Simulation summary

| compound | space group | system | theory | remark | result |
|---|---|---|---|---|---|
| beta-Si3N4 | P63/m | Au on Si's site, net spin 1 μB at charge 0 and 0 μB at charge -1 | HSE06 | the spin is unsure | mass-weighted displacement ΔQ between the charge states (0/-1) 2.00 amu^½ Å; largest displacement of an atom between the charge states (0/-1) 0.16 Å |
| monoclinic HfO2 | P21/c | interstitial Ru, net spin 2 μB at charge +2 and 1 μB at charge +1 | DD-r2SCAN | the spin is unsure | mass-weighted displacement ΔQ between the charge states (+2/+1) 1.80 amu^½ Å; largest displacement of an atom between the charge states (+2/+1) 0.08 Å |